DFT results

| formula | space group | theory | result |
|---|---|---|---|
| Y3Sc3IrGe2 | Amm2 | r²SCAN | calculated E_gap 0.00 eV |
| YNiBi | P63mc | r²SCAN | CIE L* 76; a* 1; CIELAB b* 5; colour coordinate C* (CIELAB) 6 |
| TlScSnCl6 | P312, No. 149 | r2SCAN+rVV10 | mean net atomic charge of Tl from Bader analysis 0.79 e; mean net atomic charge of Sc from Bader analysis 2.01 e; mean net atomic charge of Sn from Bader analysis 1.37 e; mean net atomic charge of Cl from Bader analysis -0.70 e |
| Na2RaPb4 | I4/mmm, No. 139 | r²SCAN | formation energy per atom -0.37 eV per atom |